Sn4BiTe5 (tin bismuth telluride) (space group I4/m, no. 87), (110) facet, film thickness 14.1 Å by DFT (PBEsol) => work function 3.78 eV
PdNiIn3 (space group P-3m1), (10-10) surface, 15.4 Å film by HSE06 hybrid DFT => work function 4.40 eV
SrIn8 (space group I4/mmm), (100) surface, 9.8 Å film by DFT-LDA (remark: doubtful: the cells may differ in a second way, such as a distortion that only some of them made, so their differences needn't come from the stated change) => work function 3.89 eV
intermetallic RuNi4Al5(110) (space group C2/m, no. 12), film thickness 7.7 Å by HSE06 hybrid DFT => work function 4.60 eV
intermetallic CoAuSn4, (10-10)-oriented slab, t_film ≈ 8 Å, surface ∥ parent {211}_cubic, outermost Sn → Sb by HSE12s (remark: doubtful: a label or description may not fit the structure that was computed) => work function 4.55 eV
intermetallic Hf5MnRh4(110) (space group P4/mmm, no. 123), film thickness 9.0 Å by r2SCAN meta-GGA => work function 3.98 eV
MgCu2 (space group P63/mmc), (10-10) surface, 12.8 Å film by r2SCAN+D3(BJ)-ATM => work function 3.81 eV
intermetallic MgYAu2(110) (space group P4/mmm, no. 123), film thickness 9.6 Å by HSE12s => work function 3.50 eV